Computed values

Si(100)-(2×1):Cl with one Cl on each dimer atom, etch step Cl2(g) → Cl (held as an anion, near the surface but with no covalent bond to it) + Cl (on a further Si and a further Si), with the surface's Si-Si parted (the first reaction of Cl2 near the Si-Si back bond of (*Si)SiCl3; once the site has reacted with 2 Cl2; Ge in place of one of the site's Si neighbours), simulation cell with a 1.18 nm² cross-section parallel to the surface
functional: HSE06-D3(BJ)//r2SCAN+rVV10
remark: not checked against measurements; includes the strain of a crowded layer
adsorption energy before reaction (negative if bound): -0.22 eV
reaction energy with the separated reactants as the zero of energy: 0.74 eV

α-cristobalite SiO₂(101) surface with a single-silanol density of 4.9 nm⁻², reaction O-MoCl4* + HCOOH → O-MoCl3(O2CH)* + HCl (co-reactant's ligand exchange; following O-H* + MoCl5 → O-MoCl4* + HCl; the grafted Mo is bonded to one O of the surface), cell cross-section 1.63 nm² parallel to the surface
functional: RPBE//r2SCAN+rVV10
remark: not checked against measurements
adsorption energy before reaction (negative if bound): -0.13 eV
energy of reaction between isolated reactants and isolated products: 0.19 eV
E(adsorbed products) − E(separated reactants), before desorption: 0.68 eV